First-principles data

At the PBE+D3(BJ) level, AlB3N2P2 in Imm2, no. 44 shows a ΔH_f of -0.21 eV/atom.
According to PBE+D3(BJ), ordered W0.5Mo0.5O2 in P-6m2, no. 187 (under uniaxial strain of +1% in the [1-100] direction) has a strain energy of 1.488 meV atom⁻¹ and an applied uniaxial stress (σ > 0 for tension) of 4.331 GPa.
At the HSE06@PBE level, ordered Hg0.5Zn0.5S in P63mc, no. 186 (shear strain of +4.5% between the [1-100] and [0001] directions) shows a calculated direct band gap of 1.392 eV.
At the PBEsol level, ordered Hf0.5Ti0.5Si2 in Amm2, no. 38 shows a density of electronic states g(E) within roughly 0.2 eV on either side of the Fermi level of 0.238 states/eV per atom.